Sc₂Te₂S [R-3m] | HSE06+D3(BJ) | bulk modulus: 43 GPa
B19 AuTi, +1.5% biaxial strain parallel to (001), zero out-of-plane strain | HSE06 | lowest zone-centre optic mode frequency (negative when imaginary): 70.76 cm^-1